Calculated properties

| Crystal | Space group | Case | Functional | Remark | Result |
|---|---|---|---|---|---|
| ScAl7N8 | Cm | Cl on N's site, an ordered alloy, on the 2a site with 4 Al neighbours at a mean 1.94 Å | r²SCAN | - | Cl–Al nearest-neighbour bond length for charge +2 2.32 Å; Δr(Cl) from the lattice site, q = +2 0.07 Å; Cl–Al nearest-neighbour bond length for charge +1 2.33 Å; Δr(Cl) from the lattice site, q = +1 0.06 Å; Cl–Al nearest-neighbour bond length for charge 0 2.20 Å; Δr(Cl) from the lattice site, q = 0 0.72 Å |
| AlSb | - | chlorine replacing antimony (Cl_Sb) | HSE06 | - | Cl–Al nearest-neighbour bond length for charge +2 2.42 Å; Δr(Cl) from the lattice site, q = +2 0.42 Å; Cl–Al nearest-neighbour bond length for charge 0 2.39 Å; Δr(Cl) from the lattice site, q = 0 1.10 Å; Cl–Al nearest-neighbour bond length for charge -2 2.18 Å; Δr(Cl) from the lattice site, q = -2 1.49 Å |
| Al7BN8 | Cm | chlorine replacing nitrogen (Cl_N), ordered alloy, substitution at a 2a site surrounded by 1 boron and 3 aluminum atoms, on average 1.83 Å away | DD-RSH-CAM | this charge state isn't settled | Cl–Al nearest-neighbour bond length for charge +2 2.23 Å; Δr(Cl) from the lattice site, q = +2 0.19 Å; Cl–Al nearest-neighbour bond length for charge 0 2.22 Å; Δr(Cl) from the lattice site, q = 0 0.06 Å; Cl–B nearest-neighbour bond length for charge -2 1.78 Å; Δr(Cl) from the lattice site, q = -2 1.66 Å |
| MgAl2O4 spinel | - | chlorine replacing oxygen (Cl_O) | DD-RSH-CAM | this charge state isn't settled | Cl–Al nearest-neighbour bond length for charge +1 2.31 Å; Δr(Cl) from the lattice site, q = +1 0.43 Å; Cl–Al nearest-neighbour bond length for charge -1 2.37 Å; Δr(Cl) from the lattice site, q = -1 0.37 Å |
| AlN | - | chlorine replacing nitrogen (Cl_N) | HSE06 | this charge state isn't settled | Cl–Al nearest-neighbour bond length for charge +2 2.28 Å; Δr(Cl) from the lattice site, q = +2 0.07 Å; Cl–Al nearest-neighbour bond length for charge 0 2.15 Å; Δr(Cl) from the lattice site, q = 0 0.72 Å; Cl–Al nearest-neighbour bond length for charge -1 2.12 Å; Δr(Cl) from the lattice site, q = -1 0.76 Å |
| ordered In0.75Al0.25As | P-43m | chlorine at an interstitial site (Cl_i), chemically ordered alloy | DD-RSH-CAM | - | Cl–Al nearest-neighbour bond length for charge +1 2.25 Å |
| CuAu-ordered Ga0.5Al0.5As | P-4m2 | chlorine at an interstitial site (Cl_i), chemically ordered alloy | r²SCAN | - | Cl–Al nearest-neighbour bond length for charge +1 2.20 Å; Cl–Al nearest-neighbour bond length for charge -1 2.30 Å |